Calculated properties

r2SCAN+rVV10 gives orthorhombic BaMnS₃Sr [No. 62] a c-axis hole effective mass of 6.6 m0, a hole effective mass along the a axis of 8.9 m0 and a hole effective mass along [010] of 24 m0. r2SCAN+rVV10 gives C12H11Br2CuN3 [P21] a hole effective mass m_h* at 2° from the (001) normal of 1.9 m0, a hole effective mass along [010] of 4.5 m0 and an effective mass of holes at 2° to the a-axis of 28 m0. r2SCAN meta-GGA gives CsTb(CO3)2 [C2/c] a hole mass m_h at 16 degrees from [101] of 1.7 m0, a hole effective mass along [010] of 4.7 m0 and a hole mass m_h at 3 degrees from [101̄] of 18 m0. r2SCAN+rVV10 gives BaCa2GeBr8 [P2/m] a hole mass m_h at 21 degrees from [101̄] of 0.69 m0, a hole mass 22° off the bc-plane normal of 2.5 m0 and a hole effective mass along [010] of 3.4 m0. r2SCAN meta-GGA gives rhombohedral Cs₂O₆SrTe₂ [No. 166] a m_h* (ab plane) of 17 m0 and a c-axis hole effective mass of 1.8 m0. r2SCAN+U predicts that monoclinic MnNd₂O₆Zn [No. 12] has a hole effective mass along [010] of 0.73 m0, a valence-band hole effective mass at an angle of 5° to c of 0.99 m0 and a hole mass 5° off the bc-plane normal of 22 m0. r2SCAN meta-GGA predicts that sodium sulfate-V has a c-axis hole effective mass of 3.6 m0, a hole effective mass along [010] of 7.7 m0 and a hole effective mass along the a axis of 21 m0. r2SCAN meta-GGA predicts that Pb2Cu(PO4)2 [C2/m] has a hole effective mass along [010] of 5.4 m0 and a hole effective mass along the a axis of 5.9 m0. r2SCAN meta-GGA gives triclinic Cu₂SSe₃SnZn [No. 1] a hole mass 21° off the bc-plane normal of 0.48 m0, a m_h* (24° from b) of 0.74 m0 and an effective mass of holes at 46° to the a-axis of 1.3 m0. r2SCAN meta-GGA predicts that Na6PtAs2 [R-3m] has a m_h* (ab plane) of 1.0 m0 and a c-axis hole effective mass of 2.2 m0. r2SCAN+rVV10 gives SbSiTe3 [R-3] a m_h* (ab plane) of 0.76 m0 and a c-axis hole effective mass of 0.40 m0. r2SCAN+rVV10 predicts that monoclinic BrF₆Na [No. 12] has a hole effective mass m_h* at 18° from the (001) normal of 3.4 m0, a hole effective mass along [010] of 5.9 m0 and an effective mass of holes at 18° to the a-axis of 31 m0. r2SCAN+rVV10 gives C4H8Br4Si [P-421c] a m_h* (ab plane) of 12 m0 and a c-axis hole effective mass of 6.8 m0. r2SCAN meta-GGA gives triclinic Ba₂O₉P₂Te [No. 2] a hole mass m_h at 18 degrees from [11̄0] of 2.6 m0, a hole mass m_h at 10 degrees from [101̄] of 5.7 m0 and a hole mass m_h at 11 degrees from [111] of 16 m0. r2SCAN meta-GGA gives trigonal H₆LiRb₂Rh [No. 164] a m_h* (ab plane) of 48 m0 and a c-axis hole effective mass of 48 m0. r2SCAN+rVV10 predicts that 1T-Br₂CGd₂ has a m_h* (ab plane) of 0.93 m0 and a c-axis hole effective mass of 14 m0. r2SCAN+rVV10 predicts that triclinic Br₈CsLi₂Os [No. 2] has a m_h* (18° from b) of 6.1 m0, a hole effective mass m_h* at 19° from the (001) normal of 16 m0 and an effective mass of holes at 13° to the a-axis of 30 m0. r2SCAN meta-GGA predicts that monoclinic ytterbium oxyhydroxide has a hole effective mass along the a axis of 2.5 m0 and a hole effective mass along [010] of 3.5 m0. r2SCAN+U+rVV10 gives monoclinic chromium(III) chloride an effective mass of holes at 4° to the a-axis of 3.0 m0, a hole effective mass along [010] of 3.6 m0 and a hole effective mass m_h* at 4° from the (001) normal of 5.6 m0. r2SCAN meta-GGA gives Rb3Ac(AsO4)2 [P-3m1] a m_h* (ab plane) of 6.0 m0 and a c-axis hole effective mass of 7.1 m0. r2SCAN+rVV10 predicts that triclinic C₂₀H₁₆Br₂CuN₈O₈ [No. 2] has an effective hole mass m_h parallel to [101̄] of 2.0 m0 and a hole mass m_h at 20 degrees from [101] of 26 m0. r2SCAN+rVV10 predicts that triclinic C₂₆H₁₈Br₄CuN₄O₂ [No. 2] has an effective mass of holes at 5° to the a-axis of 1.4 m0 and a hole mass m_h at 16 degrees from [011̄] of 11 m0. r2SCAN+rVV10 gives monoclinic AlP₂RbSe₇ [No. 5] a hole mass m_h at 8 degrees from [101] of 0.70 m0, a hole effective mass along [010] of 1.2 m0 and a valence-band hole effective mass at an angle of 24° to c of 3.2 m0. r2SCAN+rVV10 predicts that orthorhombic N₂Te₃Y₄ [No. 52] has a hole effective mass along [010] of 0.19 m0, a c-axis hole effective mass of 1.2 m0 and a hole effective mass along the a axis of 3.1 m0.